Computed values

## Fe₈Si [No. 139], (101) facet, film 9.3 angstroms in thickness
r2SCAN results
remark: doubtful: this method may have relaxed the cell to another structure than the given one
N(E) within ~0.2 eV of EF: 0.597 states/eV per atom

## In₂Sb₂Se₃Te₃ [No. 1], freestanding sheet, N = 2 layers
LDA results
N(E) within ~0.2 eV of EF: 0.298 states/eV per atom